Simulation summary

Q: What does revPBE give for rhombohedral Ga5AlAs3Sb3 (R3, No. 146)?
A: The theoretical band gap Eg is 0.0 eV.

Task: estimate the DFT-PBEsol result for orthorhombic NbW3O8 (Cmmm, No. 65) (+4.5% uniaxial strain along [001]) (remark: doubtful: the cells may differ in a second way, such as a distortion that only some of them made, so their differences needn't come from the stated change).
Answer: mean ε_trans -1.367 %

Task: estimate the HSE06@PBE result for tetragonal InGaPAs (P-4m2, No. 115) (-3.6% biaxial strain in the (110) plane).
Answer: theoretical band gap Eg 1.0 eV

Q: What does DFT (LDA) give for trigonal Zn2AsBr (P3m1, No. 156)?
A: The volume per atom is 24 Å3/atom.

Task: estimate the HSE06@PBE result for a freestanding sheet of WMoSe4.
Answer: theoretical band gap Eg 2.1 eV

Task: estimate the DFT (r2SCAN) result for KBiTi2O6 (Fm-3m) (at 4 GPa).
Answer: me* 0.31 m_e

Task: estimate the PET-OMat-S (machine-learned potential) result for a sheet of NiFePBr (+1.6% uniaxial strain in its plane, at right angles to a shortest lattice vector, other dimensions held) (remark: without LO-TO splitting).
Answer: highest optical phonon frequency at Γ 377 1/cm

Q: What does DFT-PBE give for pyrargyrite (silver orthothioantimonite)?
A: The theoretical band gap Eg is 0.9 eV.
Experiment gives it an optical gap of 1.93 eV (pyrargyrite, single crystal, 300 K, synthetic crystal, absorption edge).

Task: estimate the DFT (LDA) result for monoclinic trisilver phosphate (C2/c, No. 15).
Answer: theoretical lowest direct bandgap 0.859 eV

Task: estimate the MACE-MPA-0+D3(BJ) (machine-learned potential) result for cubic cesium hexabromoselenate(IV) (Fm-3m, No. 225) (+2.4% uniaxial strain along [111]).
Answer: strain-induced change in total energy 1.178 meV/atom and axial stress under uniaxial loading (tensile positive) 0.437 GPa

Task: estimate the vdW-DF2 result for Hg6S2Se3Te (P3m1) (remark: doubtful: it includes the strain energy of another functional's geometry).
Answer: formation energy per atom -0.1 eV per atom

Task: estimate the DFT-PBEsol result for indium mononitride (+0.75% biaxial strain in the (10-10) plane).
Answer: strain-induced change in total energy 1.073 meV/atom and average of the two in-plane principal stresses (tension taken as positive) 1.607 GPa

Q: What does PET-OMat-S+D3(BJ) (machine-learned potential) give for wurtzite gallium monoarsenide (P63mc, No. 186) (+2.4% biaxial strain in the (0001) plane)?
A: The lowest zone-center optical phonon frequency (negative if imaginary) is 50.10 1/cm.

Task: estimate the r²SCAN+rVV10 result for monoclinic HfZrV2S8 (P2/m, No. 10) (no spin).
Answer: theoretical band gap Eg 0.0 eV

Task: estimate the DFT (r2SCAN) result for orthorhombic lanthanum orthoniobate (Pmc21, No. 26).
Answer: me* 1.91 m_e

Q: What does PBE+D3(BJ) give for monoclinic AsSbSe2Te (P2/m, No. 10)?
A: The theoretical density is 6.198 g cm⁻³, the mean nearest-neighbour (NN) spacing is 2.756 Å, the lattice parameter a is 6.929 Å, the b-axis lattice constant is 3.981 Å, the c-axis length is 9.644 Å and the cell angle beta (conventional cell) is 103.8 deg.